DFT results

1. isolated slab with 8 metal-atom layers built from bulk ferroelectric Pca21 HfO2 in the (101) orientation, polar axis ∥ c, 1×2 cell (73 Å²), OH⁻ adsorption on the (+) face and H⁺ adsorption on the (−) face, 1 each per cell: r2SCAN+rVV10 (remark: not checked against measurements; includes the effect of the field from its faces' net charge; the bare film is only metastable) ΔE per surface charge pair added by H2O uptake, vs. the bare slab (negative if favorable) -4.085 eV
2. a free-standing (101) film of 8 cation layers cut from polar orthorhombic (Pca21) Hf0.5Zr0.5O2, polar axis c, Hf and Zr in alternate planes, with 1 × (O replaced by N on the positive face and H⁺ added on the negative face) per 37 Å² cell: PBEsol on r2SCAN+rVV10 geometries (remark: not checked against measurements; the bare film is only metastable) reaction energy per pair of surface charges added to the bare film, consuming NH3 and releasing H2O (negative = favorable) 0.158 eV
3. a free-standing (001) film of 12 cation layers cut from polar orthorhombic (Pca21) ZrO2, polar axis c, with 1 × (F⁻ added on the positive face and O replaced by F on the negative face) per 27 Å² cell: r2SCAN+rVV10 (remark: not checked against measurements; rough, as the bare film leaves this phase) reaction energy per pair of surface charges added to the bare film, consuming HF and releasing H2O (negative = favorable) -2.398 eV